Compound	Space group	Case	Functional	Remark	Energy of substitution [eV]
Al	I4/mmm	Mg substituting for Al, 1 in 36	r2SCAN meta-GGA	-	0.15
Ba2TaRuO6	P4/mmm	P substituting for O (next to 2 Ta), 1 in 24	r2SCAN+rVV10	-	8.36
AlGa2La4	R-3m	tin substituting for gallium (Sn_Ga), 1 in 8	DFT (PBEsol)	-	-0.39
SrSc2O4	Fd-3m	Hg substituting for Sc, 1 in 8	DFT (PBEsol)	-	9.25
AuPd3YB	P6/mmm	calcium substituting for yttrium (Ca_Y) (18-fold site), 1 in 6	r2SCAN meta-GGA	-	0.29
Hf3Zr3C2N4	P3m1	O substituting for C (next to 6 Zr), 1 in 6	DFT (PBEsol)	-	-3.66
Bi2Ni2ZrMg	Fdd2	tantalum substituting for zirconium (Ta_Zr), 1 in 4	r2SCAN meta-GGA	-	2.17
BaSiP2O8	C2/m	sulfur substituting for oxygen (S_O) (4-fold site), 1 in 24	HSE06 hybrid DFT	-	3.39
PbThI6	P-31c	sulfur substituting for iodine (S_I), 1 in 24	HSE06 hybrid DFT	doubtful: it includes the strain energy of another functional's geometry	2.13
CoHfGe	P4/nmm	gallium substituting for germanium (Ga_Ge), 1 in 8	BEEF-vdW	-	0.56
AlScLu2O6	R3	hafnium substituting for scandium (Hf_Sc), 1 in 4	r2SCAN+rVV10	-	1.71
Hf3N2O3	Cmc21	carbon substituting for nitrogen (C_N) (3-fold site), 1 in 8	r2SCAN meta-GGA	doubtful	4.56
Sc2VAlO6	R3	Zn substituting for Al, 1 in 4	optPBE-vdW	doubtful: it includes the strain energy of another functional's geometry	3.37
Cu2SrO2	I41/amd	platinum substituting for copper (Pt_Cu), 1 in 12	DFT (PBEsol)	-	1.06
Mo3VSe3Te5	P3m1	Cr substituting for Mo (site 2 of 3), 1 in 9	PET-OMat-S (machine-learned potential)	doubtful: it includes the strain energy of another functional's geometry	0.61
AlPtRuTi	P4mm	manganese substituting for titanium (Mn_Ti), 1 in 8	SevenNet-0 (machine-learned potential)	-	1.14
Ga4Cu4Ca3	I-43m	platinum substituting for copper (Pt_Cu), 1 in 16	r2SCAN meta-GGA	-	-1.57
HfZr2MoC4	P-1	Ge substituting for C (next to 2 Hf, 1 Mo and 3 Zr), 1 in 16	DFT (PBEsol)	-	2.97
VRb2Cl4Br2	I4/mmm	strontium substituting for rubidium (Sr_Rb), 1 in 8	MACE-MPA-0 (machine-learned potential)	-	-2.51
AlZnNb4C2	P-6m2	phosphorus substituting for carbon (P_C), 1 in 8	OFR2	doubtful: it includes the strain energy of another functional's geometry	1.58
Zn5Y2Si	P21/m	aluminum substituting for zinc (Al_Zn) (3-fold site), 1 in 20	SevenNet-l3i5 (machine-learned potential)	-	-0.15
ZnBeSe2	P-4m2	sulfur substituting for selenium (S_Se), 1 in 16	r2SCAN+rVV10	-	-0.48
La5AgPb3	P63/mcm	Sr substituting for La (14-fold site), 1 in 20	r2SCAN meta-GGA	-	0.07
Ag7Al	P4/mmm	Ni substituting for Al, 1 in 4	PET-OMat-S (machine-learned potential)	-	0.95